{"formula": "Ce₃Pa₂PuN₆", "sg": "C2/m", "xc": "DFT-r2SCAN", "states at the Fermi level per eV per atom of its element (N 2p)": 0.027}